Simulation summary

[r2SCAN] amorphous In-Ga-Zn oxide (In:Ga:Zn = 5:1:6), In atom (bonded to 5 O; 3.99 Å from the defect) at an O vacancy holding two H (charge 0; as two H on metals; the missing O was bonded to 4 Zn; nearest metals Zn at 1.9 Å, Zn at 1.9 Å, Zn at 1.9 Å, Zn at 2.2 Å and Ga at 3.5 Å) (remark: not checked against measurements; a learned potential made the glass; with the core hole its sign may differ): initial-state ΔBE(In 1s) vs. the In mean in the defect-free film = 0.23 eV, In 1s BE shift (initial state only, same atom, defective minus pristine) = -0.08 eV